{"formula": "ordered MgTe0.8S0.2", "sg": "P21, #4", "xc": "HSE", "calculated energy band gap [eV]": 3.42}
{"formula": "TiTaN3", "sg": "Cmcm", "xc": "r²SCAN", "density [g/cm^3]": 7.24, "ΔE vs. competing phases [meV per atom]": 183, "crystal binding energy relative to isolated atoms [eV/atom]": 6.69}
{"formula": "Y2Rh2IrAuHg2", "sg": "Pmmm", "case": "(100) surface", "xc": "r²SCAN+rVV10", "surface energy per unit area [J/m^2]": 1.67}
{"formula": "Pd5AgTe", "sg": "P4/mmm, #123", "xc": "r²SCAN", "magnetic moment per atom [Bohr magnetons per atom]": 0.00}
{"formula": "Ta2Au2Ge", "sg": "P4/m, #83", "xc": "r²SCAN", "ΔHf [eV/atom]": -0.18}
{"formula": "ScIn3S6", "sg": "I-4m2, #119", "xc": "r²SCAN+rVV10", "magnetic moment per atom [Bohr magnetons per atom]": 0.00}
{"formula": "GaGeBi2", "sg": "P63/mmc, #194", "xc": "r²SCAN+rVV10", "ΔHf [eV/atom]": 0.20}
{"formula": "Na2MgMn2P2F2 (0001) surface", "sg": "P-3m1, #164", "xc": "r²SCAN", "surface energy per unit area [J/m^2]": 0.38}
{"formula": "MoCo", "sg": "P4/mmm, #123", "xc": "r²SCAN", "ΔHf [eV/atom]": 0.10}
{"formula": "HfMn4P2", "sg": "P42/mnm, #136", "xc": "r²SCAN", "bulk modulus [GPa]": 128}
{"formula": "Ag10Cu8Mg2O15", "sg": "I41/a, #88", "xc": "r²SCAN+rVV10", "magnetic moment per atom [Bohr magnetons per atom]": 0.00}
{"formula": "AuRuO2", "sg": "R-3m, #166", "xc": "r²SCAN", "density [g/cm^3]": 11.03, "ΔE vs. competing phases [meV per atom]": 288, "crystal binding energy relative to isolated atoms [eV/atom]": 4.46, "N(EF) [per eV per atom]": 0.43}
{"formula": "ScZn2Ga", "sg": "Cmc21, #36", "xc": "r²SCAN", "mean atomic volume [Å³ per atom]": 16.9}
{"formula": "Co5Ni2In11", "sg": "F222, #22", "xc": "r²SCAN", "remark": "the magnetic order is undecided", "magnetic moment per atom [Bohr magnetons per atom]": 0.35}
{"formula": "Sc2Ti3IrO12", "sg": "P2/c, #13", "xc": "r²SCAN+U", "max. atomic moment [μ_B]": 1.02, "saturation magnetization [T]": 0.00, "magnetic energy difference ΔE = E_other − EFM (lowest-energy other order) [meV per magnetic atom]": -110}
{"formula": "Ba2LuO3(O2)", "sg": "Cm", "xc": "r²SCAN", "remark": "the magnetic order is undecided", "max. atomic moment [μ_B]": 0.31, "saturation magnetization [T]": 0.09, "magnetic energy difference ΔE = E_other − EFM (lowest-energy other order) [meV per magnetic atom]": 0.0}